Simulation summary

An O atom (bonded to 3 In and 1 Zn; 3.83 Å from the defect) at interstitial H (charge +1; as a hydroxyl; nearest metals In at 2.6 Å, Ga at 2.7 Å, In at 2.7 Å, In at 3.3 Å and In at 3.4 Å) in amorphous In-Ga-Zn oxide (In:Ga:Zn = 10:1:1) was studied in r2SCAN (remark: not checked against measurements; a learned potential made the glass; includes a lasting rearrangement of the glass; without the cell's charged background, about 0.2 eV higher per unit of positive charge; with the core hole its sign may differ), where its O 1s binding energy shift in the initial-state approximation, relative to the O mean in the pristine film equals 0.15 eV and its initial-state ΔBE(O 1s) vs. the same atom without the defect equals -0.05 eV.